Computed values

Within PET-OMat-S (machine-learned potential), a neutral Te monovacancy (site 1 of 6) in Bi2InSbTe6 in Cm (30-atom supercell, elemental reference states) (remark: doubtful: it includes the strain energy of another functional's geometry) is found to have an energy of formation of 0.73 eV.
Within MACE-MPA-0 (machine-learned potential), neutral antisite Hf on the Zr sublattice (site 1 of 2) in ordered Hf0.25Zr0.75O2 in Amm2 (24-atom supercell, elemental reference states) is found to have an energy of formation of -0.60 eV.